Calculated properties

aqueous [As(C4H3O6)(OH)]⁻, trigonal pyramidal, singlet, ligand bound by 1 alcohol O and 1 carboxyl O, protonated at alcohol O; ligand, in any protonation state: L-tartrate | ωB97M-V/SMD//B3LYP-D4 with no outer waters | IAO charge on As: 1.42 e | summed intrinsic-atomic-orbital charge over the L-tartrate ligand: -1.96 e | q<sub>IAO</sub>(OH ligand): -0.46 e | net atomic charge of the most positive H from IAO population analysis: 0.395 e